Simulation summary

monoclinic HfO2 in P21/c, interstitial Ni, charge +3, spin 1/2, about C1 symmetry, nucleus: O with 4 Hf at 2.15 to 2.34 Å and 1 Ni at 2.42 Å, 2.42 Å from the atom with the most spin
functional: PBEsol on HSE06 geometries
isotropic ¹⁷O hyperfine coupling a: -22.9 MHz
axial ¹⁷O hyperfine coupling b (A∥ = a + 2b): -20.1 MHz
quadrupole coupling eQVzz/h of ¹⁷O: -3.55 MHz
net spin on the atom (in its Voronoi cell): 0.125 electrons

gaseous MoCl3I, name: trichloroiodomolybdenum
functional: CCSD(T)//ωB97X-D3(BJ)
remark: not checked against measurements
vertical ionization energy: 8.44 eV
adiabatic ionization energy: 8.45 eV
adiabatic electron affinity: 2.87 eV

CH3C(C)CHC(CH)CH3/Ru(10-15) adsorption system
functional: rev-vdW-DF2
net Bader charge on the adsorbate: -1.13 e
work function change on adsorption (one adsorbate per 1.35 nm²): -0.74 eV
highest harmonic wavenumber of the adsorbate: 3034 cm-1

dissociation of adsorbed SiO into adsorbed O and Si on Al-terminated Al3Ti(110)
functional: r2SCAN+rVV10//rev-vdW-DF2
remark: not checked against measurements
reaction energy (each species adsorbed separately): -1.00 eV

perovskite SrTiO3 with 1 Al and 1 Ta both substituting for Ti per 8 formula units, lowest arrangement found, stress-free, space group Pm, pseudocubic axes a ≤ b ≤ c, single domain at 0 K and fixed strain
functional: r2SCAN+rVV10 with PBEsol's Born charges and ε∞
remark: this method missed its lab check; functionals disagree over twofold along one direction; the cell is polar, so this may be a frozen ferroelectric's response; omits the quantum motion that keeps real SrTiO3 non-polar
lowest principal static permittivity: 94.3
middle principal static permittivity: 107
highest principal static permittivity: 331

an O vacancy near the interface of orthorhombic Hf0.5Zr0.5O2(100) on amorphous SiO2, 1.8 Å into the amorphous SiO2 from interface 1, total charge 0, reaction: Si-Si + H2O → Si-OH + H-Si
functional: HISS + transition-state theory with a kT/h prefactor
remark: one path at one site in one model; not checked against measurements
log10 of the zero-point-corrected forward rate per second (at 125 °C): -14.5
log10 of the zero-point-corrected forward rate per second (at 400 °C): -3.1
log10 of the zero-point-corrected reverse rate per second (at 125 °C): -12.2
log10 of the zero-point-corrected reverse rate per second (at 400 °C): -1.7

hydrogenated amorphous carbon (a-C:H) with 36% H (modelled as C96H54), one H2 molecule
functional: r2SCAN+rVV10
remark: this method missed its lab check on average over such films; the glass is a bond-switching model
barrier to permeation (highest point of the easiest path through the glass, relative to the free gas, median over 5 cells): 0.62 eV
barrier to permeation with zero-point energy (highest point of the easiest path through the glass, relative to the free gas, median over 5 cells): 0.75 eV
barrier to diffusion (highest point of the easiest path through the glass, relative to the lowest site, median over 5 cells): 0.77 eV
barrier to diffusion with zero-point energy (highest point of the easiest path through the glass, relative to the lowest site, median over 5 cells): 0.84 eV

elementary step CH2CHCH* → CHCHCH* + H* at the Co/Si-terminated (110) surface of CoSi2
functional: rev-vdW-DF2
C-H distance in the transition state (breaking bond): 1.77 Å
magnitude of the transition state's imaginary frequency (rigid slab): 675 cm-1
net Bader charge on the adsorbate in the transition state: -1.48 e
zero-point correction to the forward barrier: -0.16 eV

clean p(2×2) Si(100) with tilted (buckled) surface dimers and adsorbed NH3, coverage 0.85 per nm², intact
functional: ωB97M-V//r2SCAN+rVV10
remark: the same calculation in r2SCAN+rVV10 missed its lab check
adsorption energy (negative if bound): -1.71 eV

reaction Ir(C2H4)2Cp(g) + 9 NH3(g) → Ir(s) + 9 HCN(g) + 31/2 H2(g)
functional: rev-vdW-DF2
remark: this method missed its lab check, putting depositions too far uphill
electronic reaction energy: 18.10 eV
reaction free energy with each gas at 1 bar (200 °C): 5.43 eV
reaction free energy with each gas at 1 bar (300 °C): 3.52 eV
reaction free energy with each gas at 1 bar (400 °C): 1.57 eV

alpha-Al2O3 in R-3c, Hf on Al's site next to interstitial H, charge -2, C1 symmetry
functional: RPBE at r2SCAN's lattice
bond length H-Al (at the defect): 1.642 Å

HfBr4 adsorbed on amorphous SiO2 with 4.1 OH per nm², coverage 0.69 per nm², intact
functional: RPBE-D3//r2SCAN+rVV10
remark: the same calculation in r2SCAN+rVV10 missed its lab check; distant slab atoms move, so it may depend on the cell's size; one small patch, and a learned potential made the glass; the surface is metastable, as it has a lower form
adsorption energy (negative if bound): -0.88 eV

amorphous In-Ga-Zn oxide (In:Ga:Zn = 1:1:2), In atom (neighbours O at 2.05, 2.05, 2.13, 2.30 and 2.61 Å; nearest metal Zn at 3.15 Å; 6.39 Å from the defect) at an O vacancy holding one H (charge 0; as H on metal; the missing O was bonded to 1 Ga and 2 Zn; nearest metals Ga at 1.8 Å, Zn at 2.1 Å, Zn at 2.7 Å, Zn at 2.8 Å and Zn at 3.7 Å)
functional: r²SCAN
remark: a learned potential made the glass; it may ionize in a larger cell; this form is never the stable one in HSE06
net s spin on the atom (in its PAW sphere): 0.003 electrons
net p spin on the atom (in its PAW sphere): 0.000 electrons
net d spin on the atom (in its PAW sphere): 0.001 electrons

one In atom filling a single Ta vacancy 1.2 Å beneath the Si-terminated (10-12) facet of TaSi2, In relaxes off the site
functional: rev-vdW-DF2
remark: this method missed its lab check on pure metals
substitution energy (In taken from gaseous InH3 minus 3/2 H2, Ta returned to solid Ta): -0.80 eV
segregation energy (from the like site 4.2 Å deep, negative if this site is favored): -3.10 eV

InGaZnO4 in P2/m, Os on Ga's site, Ga and Zn ordered in rows, charge +3, spin 1, about Cs symmetry, nucleus: Os with 5 O at 1.76 to 2.06 Å, part of the defect and with the most spin
functional: r2SCAN on HSE06 geometries
remark: transition-metal guests' couplings missed their lab check; the orbital term is left out, and may be large; the isotropic part lacks core polarization; in a test radical the isotropic part was over 25% off the all-electron value
axial ¹⁸⁹Os hyperfine coupling b (A∥ = a + 2b): 32.5 MHz

gas-phase reaction Al(CH2CHCH2)Cl2 → AlHCl2 + CH2CCH2
functional: r2SCAN+rVV10//PBE0-D3(BJ)
remark: not checked against measurements
reaction enthalpy at 298 K: 173.9 kJ/mol

gaseous Sn(tBu), name: (tert-butyl)tin
functional: PBE0-D3(BJ)//ωB97X-D3(BJ)
remark: not checked against measurements
vertical ionization energy: 6.58 eV
adiabatic ionization energy: 6.48 eV
vertical electron affinity: 0.99 eV
adiabatic electron affinity: 1.11 eV
anion vertical detachment energy: 1.12 eV

hydrolysis of the Si–N bond in the silicon nitride cluster model Si(NH2)(OH)2-NH2 by water in aqueous solution, 3 further explicit waters, in pure water, associative path
functional: PBE0-D3(BJ)/SMD//B3LYP-D4
remark: this method missed its lab check
Gibbs energy of the reactant complex relative to the separated reactants (25 °C): -0.6 kJ/mol
Gibbs energy of the first transition state relative to the separated reactants (Si-O forms, 25 °C): 51.6 kJ/mol
Gibbs energy of the first intermediate relative to the separated reactants (adduct, 25 °C): 49.1 kJ/mol
Gibbs energy of the second transition state relative to the separated reactants (H transfer, 25 °C): 51.4 kJ/mol
Gibbs energy of the second intermediate relative to the separated reactants (adduct, 25 °C): 49.7 kJ/mol
Gibbs energy of the third intermediate relative to the separated reactants (adduct, 25 °C): -8.5 kJ/mol

SiF4 adsorbed on bare Ge(100), with buckled dimers (p(2×2)), coverage 0.78 per nm², intact
functional: r2SCAN+rVV10
shortest nonbonded distance from adsorbate F to surface Ge: 3.34 Å
largest change in Si-F bond length on adsorption: 0.005 Å

HZO in #2, Na(Hf), an ordered alloy
functional: r2SCAN with HSE06 band edges + a polaron self-interaction correction
remark: a charge may not be stable; such peaks were too low in GaN
emission peak if radiative (electron capture at charge -2): 2.44 eV

electron-impact ion-pair formation from gas-phase GaHFCl giving GaHF⁺ and Cl⁻
functional: r2SCAN-D4//ωB97X-D3(BJ)
remark: not checked against measurements
thermochemical threshold energy at 0 K: 8.80 eV

neutral Fe atom interacting with a neutral Rh atom in vacuum, lowest electronic state found, spin-unrestricted
functional: scalar-relativistic PBE0
remark: unlike r2SCAN's
net number of unpaired spins (0.9 Å apart): 1
net number of unpaired spins (1.4 Å apart): 1

gas-phase dissociation TeCl(NEtMe) → Te(NEtMe) + Cl
functional: CCSD(T)//ωB97X-D3(BJ)
remark: not checked against measurements
bond dissociation energy at 0 K: 2.73 eV

Al-doped Mo(111) (one substitutional dopant, site 0.7 Å below the surface)
functional: rev-vdW-DF2
remark: this method missed its lab check on pure metals
substitution energy (Al taken from solid Al, Mo returned to solid Mo): -0.71 eV
segregation energy (from the like site 5.2 Å deep, negative if this site is favored): -0.63 eV

layered hexagonal (held flat) AlN with In on 16.7% of the cation sites, clamped to the wurtzite phase's (0001) plane at -1% biaxial strain, one quasi-random Al40In8N48 cell
functional: r2SCAN+rVV10
volume per cation site: 20.34 Å³
c/a ratio: 1.517
mean in-plane stress (positive if tensile): -35.4 GPa

SiHBr3 on tetragonal WSi2(112) with Si termination
functional: optB88-vdW//rev-vdW-DF2
remark: the same calculation in rev-vdW-DF2 missed its lab check
adsorption energy (negative if bound): -0.62 eV
formation energy (against HBr(g), SiH4(g) and H2(g)): -2.98 eV

H2S adsorbed on the clean GaN(10-10) surface, coverage 1.01 per nm², reacted: split into SH (on Ga) and H (on N), 1 S-H bond opened
functional: RPBE-D3//r2SCAN+rVV10
remark: not checked against measurements
reactive adsorption energy from the gas (negative if exothermic): -2.57 eV

calcium disilicide in #166, C(Si), the 6c Si site whose nearest neighbor is Si at 2.38 Å
functional: LAK + defect scattering theory
remark: not checked against measurements
residual resistivity in the dilute limit (averaged over directions): 53.0 μΩ cm per at.%

polar orthorhombic (Pca21) Hf0.5Zr0.5O2 with Cd on 3.12% of the cation sites and compensating vacancies on 1.56% of the O sites, stress-free, one quasi-random Zr16Hf15CdO63 cell
functional: HSE06 on r2SCAN+rVV10 geometries
remark: not checked against measurements
computed band gap (counting any defect levels): 4.7 eV

TiSi2 in Fddd, dissolved Ta, rich limits set by the pure elements or spontaneous vacancies, ignoring other compounds
functional: optB86b-vdW on r2SCAN geometries
remark: not checked against measurements; a lower, disordered structure isn't counted; this route is in doubt
equilibrium activation energy of diffusion as an interstitial, from its most stable site (Ti-rich): 4.06 eV
equilibrium activation energy of diffusion as an interstitial, from its most stable site (Si-rich): 5.72 eV

PZT 50/50 in #160, Sb(Zr)
functional: DD-RSH-CAM
remark: this charge state isn't settled
distance from the Sb atom to its nearest neighbour, O (charge +1): 1.94 Å
displacement of the Sb atom from the lattice site (charge +1): 0.19 Å
distance from the Sb atom to its nearest neighbour, O (charge -1): 1.97 Å
displacement of the Sb atom from the lattice site (charge -1): 0.32 Å

AlN in P63mc, Sc on Al's site at the inversion domain boundary of the type IDB* on (10-10), charge 0
functional: PBEsol on r2SCAN geometries
remark: not checked against measurements
segregation energy (on the site nearest the fault plane, negative if bound): -0.084 eV